| formula | case | method | remark | result |
|---|---|---|---|---|
| α-cristobalite SiO2(101) terminated by 4.9 non-geminal single silanol groups per nm² | reaction O-Co(EtCp)* + H2O → O-Co(OH)* + EtCpH (co-reactant's ligand exchange; following O-H* + Co(EtCp)2 → O-Co(EtCp)* + EtCpH; the grafted Co is bonded to one O and one OH of the surface), 1.63 nm² slab cell | RPBE//r2SCAN+rVV10 | r2SCAN+rVV10 missed its lab check on barriers; a spin crossing wasn't calculated; its electronic state is in doubt | activation barrier (from the adsorbed state) 1.19 eV; overall barrier (largest rise from any state to a later one, desorption included) 1.19 eV |
| germanium (100) surface in the 2×1 reconstruction with one hydrogen atom at each end of every dimer | etch step (*Ge)GeF3 → *GeF + GeF2(g) (GeF2 leaving; once the site has reacted with 2 HF), periodic slab with a lateral area of 1.28 nm² | r2SCAN+rVV10 | this method missed its lab check on barriers | activation barrier 1.03 eV; overall barrier (largest rise from any state to a later one, desorption included) 1.23 eV |